The recoil ejection of SiCl from the surface of Si0.5Ge0.5(100)-(2×1) with one H on each dimer atom, then H replaced by Cl at 0.8 per nm² (kick along the outward normal to the group SiCl as a whole, which has 3 Si-Ge bonds to the surface and whose Si lies 1.94 Å below the highest atom, 1.22 nm² cell at 0 K, one trajectory after a recoil of 8.045 eV) was studied in r²SCAN molecular dynamics, where its mag. moment on the SiCl (atomic spheres, 10.32 fs) equals 0.00 μB, its mag. moment on the SiCl (atomic spheres, 23.74 fs) equals 0.00 μB, its mag. moment on the SiCl (atomic spheres, 36.56 fs) equals 0.00 μB, its mag. moment on the SiCl (atomic spheres, 54.16 fs) equals 0.10 μB, its mag. moment on the SiCl (atomic spheres, 73.96 fs) equals 0.00 μB and its mag. moment on the SiCl (atomic spheres, 98.16 fs) equals 0.00 μB.